CoSi2Zr2 (C2/m), -3% uniaxial strain along [100], other dimensions held; r2SCAN+SOC; calculated VBM–CBM gap: 0.00 eV
AlCaGa3O7 (P1); DFT-r2SCAN (remark: doubtful); harmonic mean of the directional hole effective masses: 1.819 m0